crystal  symmetry  case  method  remark  result  lab value
NbAs (niobium arsenide)  Cmcm, #63  -  mBEEF  -  N(E) within ~0.4 eV of E_F 0.489 states/eV per atom  -
CoPO  P213, #198  -  PET-OMAD-S (machine-learned potential)  -  atomic volume 10.2 Å^3/atom  -
SnCdSSe  P2/m, #10  -  r²SCAN  -  median photon energy hν for optical transitions 3.183 eV  -
C4H12AuN2O6  C2/c, #15  -  rVV10  without LO-TO splitting  top zone-centre optical mode 3316 cm-1  -
tetragonal zircon bismuth vanadate  -  -  MS0  -  formation energy per atom -2.04 eV atom⁻¹  -
InGa4PAs4  R3m, #160  -  GGA-PBEsol  -  formation energy per atom -0.28 eV atom⁻¹  -
AgNi3Sn3  Cm, #8  -  GGA-PBEsol  -  calculated E_g 0.00 eV  -
Pt2CuAl  P4/mmm, #123  -  TM  -  formation energy per atom -0.68 eV atom⁻¹  -
Pb4CdS3Se2  I4/mmm, #139  uniaxial strain ε = +2.4% along [001]  HSEsol  -  calculated E_g 0.74 eV  -
SrScAgTe3  P21/m, #11  -  GGA-PBEsol  doubtful: the gap is so narrow that the bands may be inverted  effective mass of electrons 0.43 m₀  -
CuAl2AsSe2  I-4m2, #119  in the unit cell of CuAl2PSe2  M06-2X  -  calculated E_g 4.50 eV  -
Y6ScInN8  C2/m, #12  +2% equibiaxial strain in (001), other strain components zero  r²SCAN  -  strain energy E_s 13.94 meV/atom; mean in-plane stress σ_∥ (positive = tensile) 7.919 GPa  -
Mo3Au  Pm-3n, #223  -  HSE  -  formation energy per atom 0.25 eV atom⁻¹  -
AgInTe2 (silver indium telluride)  P21, #4  -  HSE  -  calculated E_g 0.69 eV  AgInTe2 (chalcopyrite, I-42d): band gap 0.96 eV
C2H14F4O5SZr  P-1  -  HSE06+D3(BJ)  doubtful  effective mass of electrons 9.14 m₀  -
Ru3Ge  Fm-3m, #225  -  LDA (VWN)  -  N(E) within ~0.2 eV of E_F 1.593 states/eV per atom; mean magnitude of the group velocity on the Fermi surface 2.068 10⁵ m/s; spin polarisation near the Fermi level 7.16 %; maximum spin magnetic moment on a single atom 0.602 Bohr magnetons  -